First-principles data

SOGGA gives CoPt$_4$Cu$_3$ (I4/mmm) a computed band gap of 0.00 eV.
GW (G0W0 from r²SCAN) predicts that Cd$_2$BiSbO$_6$ (R-3) (on the lattice of Zn2BiSbO6) has a computed smallest direct gap of 3.652 eV and a median energy of the optical transitions of 8.940 eV.
vdW-DF-C09 gives MgCd$_3$Se$_4$ (R3m) a hole mass (harmonic mean over directions) of 0.244 m_e.
HSE06+D3(BJ) predicts that CH$_6$N$_3$O$_4$Re (P-1) has a computed smallest direct gap of 4.875 eV and a median energy of the optical transitions of 9.754 eV.